Computed values

formula; symmetry; case; functional; result
MoSi2-type Ti2Pd; I4/mmm; La substituting for Ti, 10% La; r2SCAN+SOC; density of states N(E) averaged over approximately E_F ± 0.4 eV 0.834 states/eV per atom
hexagonal Mo-Ir compound MoIr3; P63/mmc; beryllium substituting for iridium (Be_Ir), 1 out of 18; DFT-PBEsol; density of states N(E) averaged over approximately E_F ± 0.4 eV 0.624 states/eV per atom
Sr3TaGa2O9; P-3m1; Si substituting for Ga, 1 in 4; DFT (LDA); density of states N(E) averaged over approximately E_F ± 0.4 eV 0.308 states/eV per atom
monoclinic Sn3TaSSe7; Pm; bismuth substituting for selenium (Bi_Se) (site 7 of 7), 7.14% Bi-doped; HSE06+D3(BJ); density of states N(E) averaged over approximately E_F ± 0.4 eV 0.152 states/eV per atom
tetragonal zirconium telluride (Zr5Te4); I4/m; chlorine substituting for tellurium (Cl_Te), 1 out of 12; HISS; density of states N(E) averaged over approximately E_F ± 0.4 eV 0.477 states/eV per atom
monoclinic titanium niobium silicide (Ti5Nb5Si6); Cm; neutral silicon vacancy (V_Si) (site 1 of 4), supercell size: 48 atoms; DFT-HSE06; density of states N(E) averaged over approximately E_F ± 0.4 eV 0.563 states/eV per atom
tetragonal Y-Ru-Co compound Y2RuCo; P4/mmm; iron substituting for ruthenium (Fe_Ru), 1 out of 8; DFT-PBEsol; "density of states N(E) averaged over approximately E_F ± 0.4 eV 0.867 states/eV per atom; spin polarization near E_F -17.03 %; total magnetization of the cell 1.776 μB; highest spin moment of any atom 1.500 μB"
Rh2ZnGe; Fm-3m; neutral Ge-on-Zn antisite, 32-atom cell; HSEsol; density of states N(E) averaged over approximately E_F ± 0.4 eV 0.402 states/eV per atom
rhombohedral ruthenium cobalt silicide (RuCo7Si8); R3; neutral cobalt vacancy (V_Co) (site 2 of 3), supercell size: 32 atoms; DFT-HSE06; density of states N(E) averaged over approximately E_F ± 0.4 eV 0.263 states/eV per atom
cubic Mn-Pd-Cu compound MnPdCu4; F-43m; -; vdW-DF-cx; "density of states N(E) averaged over approximately E_F ± 0.4 eV 0.478 states/eV per atom; spin polarization near E_F -19.73 %; highest spin moment of any atom 4.041 μB"
orthorhombic Ta-Ag compound Ta3Ag2; Fmmm; -; rev-vdW-DF2; density of states N(E) averaged over approximately E_F ± 0.4 eV 0.606 states/eV per atom
V3Co; Pm-3n; Pb substituting for V, 1 in 24; DFT-HSE06; density of states N(E) averaged over approximately E_F ± 0.4 eV 0.543 states/eV per atom
tetragonal Ti-V-Au compound Ti2VAu; P42/mmc; tungsten substituting for titanium (W_Ti), 1 out of 16; HSEsol; density of states N(E) averaged over approximately E_F ± 0.4 eV 0.701 states/eV per atom
Cu2ZnSnSe2Te2; Fmm2; neutral Se vacancy, 32-atom cell; DFT-r2SCAN; density of states N(E) averaged over approximately E_F ± 0.4 eV 0.137 states/eV per atom
cubic strontium tantalum oxide (Sr3Ta4O12); Im-3; neutral interstitial nitrogen atom (N_i), supercell size: 38 atoms; DFT-PBEsol; density of states N(E) averaged over approximately E_F ± 0.4 eV 0.091 states/eV per atom
trigonal Al4N2PAs; P3m1; selenium substituting for arsenic (Se_As), 1 out of 4; DFT-HSE06; density of states N(E) averaged over approximately E_F ± 0.4 eV 0.113 states/eV per atom